Compound; Symmetry; System; Functional; Result
Zn2CaSrCl8; I-4, No. 82; -; SevenNet-0 (machine-learned potential); "shear modulus (Hill average) 12.05 GPa; Young's modulus (Hill average) 32.23 GPa; highest zone-centre vibration of the computed cell 275.5 cm⁻¹; energy of mixing from SrZnCl4 and CaZnCl4 in the I41/a structure 2.239 meV/atom; Poisson's ratio (Hill average) 0.337; longitudinal speed of sound in a polycrystal 4.076 km/s"
Al4Mo11Nb; I-42m, No. 121; neutral molybdenum vacancy (site 3 of 3), cell size N_atoms = 32; r2SCAN; "mean outward shift of the defect site's first shell of neighbours -0.003 Å; largest shift of a host atom 0.080 Å"